Computed values

LiBeCl$_3$ (space group #9)
functional: r²SCAN0
calculated minimum vertical gap between the valence and conduction bands: 8.68 eV
crystallographic density D$_x$: 1.93 g/cm³
formation energy ΔE$_{cp}$ relative to the most competing phases: 34 meV per atom

Cs$_2$LiLuCl$_6$ (space group #225)
functional: hybrid DFT (HSE06)
calculated minimum vertical gap between the valence and conduction bands: 6.75 eV

LuHTe (space group #187)
functional: DFT-PBE
calculated minimum vertical gap between the valence and conduction bands: 1.55 eV

Ba$_3$Cr$_2$O$_8$ (space group #5)
functional: DFT (r2SCAN)
calculated minimum vertical gap between the valence and conduction bands: 0.34 eV